First-principles data

At the r2SCAN meta-GGA level, the TiV2 (10-10) surface [P63/mmc] (13.0 Å film) shows a surface energy γ of 2.11 J m-2. At the DFT-LDA level, the pyrite-type GeN2 (001) surface (11.7 Å film) (remark: doubtful: it includes the strain energy of another functional's geometry) shows a surface energy γ of 2.07 J m-2. At the r2SCAN meta-GGA level, the Fe3Co2Pt4Ni (110) surface [Pmm2] (6.4 Å film) shows a surface energy γ of 1.91 J m-2. At the DFT (PBEsol) level, the MgY3Pd2CuAl2 (110) surface [Amm2] (3.8 Å film) shows a surface energy γ of 1.48 J m-2. At the MACE-MPA-0 (machine-learned potential) level, the (010) surface of MnRh6Al5 [Cmmm] (18.9 Å film) shows a surface energy γ of 1.96 J m-2. At the HISS level, the Sr2LuNbO6 double perovskite (010) surface (8.7 Å film) (remark: doubtful: it includes the strain energy of another functional's geometry) shows a surface energy γ of 1.27 J m-2. At the DFT (PBEsol) level, the Ba3LaO4 (100) surface [I4/mmm] (8.0 Å film) shows a surface energy γ of 0.46 J m-2. At the MACE-MPA-0 (machine-learned potential) level, the Ge3SiC (010) surface [Cm] (7.3 Å film) shows a surface energy γ of 0.83 J m-2. According to HSE06 hybrid DFT, the InAl2Sb3 (100) surface [C2] (20.0 Å film) has a surface energy γ of 0.53 J m-2. According to HSE06 hybrid DFT, the Ca2SiO4 (001) surface [C2/c] (8.9 Å film) has a surface energy γ of 0.71 J m-2. At the HSE06 hybrid DFT level, the CoNiGe (10-10) surface [P-62m] (5.7 Å film) (remark: doubtful: it includes the strain energy of another functional's geometry) shows a surface energy γ of 0.49 J m-2. At the SCAN+rVV10 level, the Ta2MoN3 (11-20) surface [P-6m2] (8.7 Å film) (remark: doubtful: it includes the strain energy of another functional's geometry) shows a surface energy γ of 2.92 J m-2. At the SevenNet-0 (machine-learned potential) level, the InTeS (001) surface [Cmcm] (14.2 Å film) shows a surface energy γ of 0.11 J m-2. According to HSE06 hybrid DFT, the (110) surface of Mg3Sc4Rh [P4/mmm] (11.5 Å film) (remark: doubtful: it includes the strain energy of another functional's geometry) has a surface energy γ of 1.16 J m-2. At the r2SCAN+SOC level, the AuAg5 (110) surface [P4/mmm] (8.2 Å film) (remark: doubtful: it includes the strain energy of another functional's geometry) shows a surface energy γ of 1.06 J m-2. According to SevenNet-l3i5 (machine-learned potential), the (100) surface of ScMnPt2 [I4/mmm] (4.1 Å film) has a surface energy γ of 1.50 J m-2. At the MACE-MPA-0 (machine-learned potential) level, the Tl2PtCl5Br (100) surface [I4mm] (13.8 Å film) shows a surface energy γ of 0.07 J m-2. At the HISS level, the GdNiAl (10-10) surface [P-62m] (17.7 Å film) (remark: doubtful: it includes the strain energy of another functional's geometry) shows a surface energy γ of 1.48 J m-2. At the HSE06 hybrid DFT level, the Ni2Cu (001) surface [C2/c] (10.1 Å film) (remark: doubtful: it includes the strain energy of another functional's geometry) shows a surface energy γ of 1.14 J m-2. According to DFT (PBEsol), the TiCo2Al (100) surface [Imm2] (7.7 Å film) has a surface energy γ of 2.64 J m-2. According to r2SCAN meta-GGA, the (110) surface of TiTaFeCo [F-43m] (6.3 Å film) (remark: doubtful) has a surface energy γ of 2.56 J m-2. At the DFT (PBEsol) level, the (100) surface of KTlS [P21/m] (11.1 Å film) shows a surface energy γ of 0.19 J m-2. According to PBEsol+D3(BJ), the CdGaAsS (11-20) surface [R3m] (16.2 Å film) (remark: doubtful: it includes the strain energy of another functional's geometry) has a surface energy γ of 0.77 J m-2. According to HSE06 hybrid DFT, the orthorhombic CoSe2 (010) surface (17.2 Å film) (remark: doubtful: it includes the strain energy of another functional's geometry) has a surface energy γ of 0.29 J m-2. According to r2SCAN+D3(BJ), the Ta2Ru (110) surface [P4/mmm] (6.7 Å film) has a surface energy γ of 3.09 J m-2. According to r2SCAN+SOC, the Pt4In (100) surface [I4/m] (6.3 Å film) (remark: doubtful: it includes the strain energy of another functional's geometry) has a surface energy γ of 1.69 J m-2. At the EAM (force field) level, the Ag2Cu5 (100) surface [I4/mmm] (4.1 Å film) shows a surface energy γ of 1.30 J m-2. At the r2SCAN+rVV10 level, the YSc4Ir5 (110) surface [P4/mmm] (9.1 Å film) shows a surface energy γ of 2.25 J m-2. According to r2SCAN meta-GGA, the NbZnGa (100) surface [P4/nmm] (5.5 Å film) has a surface energy γ of 2.03 J m-2. According to r2SCAN+SOC, the Hf2InC (11-20) surface [R3m] (9.8 Å film) (remark: doubtful: it includes the strain energy of another functional's geometry) has a surface energy γ of 2.28 J m-2. According to r2SCAN meta-GGA, the MoRh4Pt4 (100) surface [I4/mmm] (16.3 Å film) has a surface energy γ of 2.50 J m-2. At the MACE-MPA-0 (machine-learned potential) level, the HfTiV2N4 (11-20) surface [R3m] (4.5 Å film) shows a surface energy γ of 2.19 J m-2.